Computed values

At the PBE+D2 level, wurtzite AlN (space group P63mc) (uniaxial strain ε = -1% along [0001]) shows a directionally averaged hole effective mass (harmonic mean) of 0.665 mₑ, a strain energy per atom of 1.142 meV atom⁻¹ and a uniaxial stress (tension positive) of -3.378 GPa. According to MACE-MPA-0 (machine-learned potential), Mn4Mg2S5Se (space group P3m1) has a formation energy per atom of -0.81 eV atom⁻¹.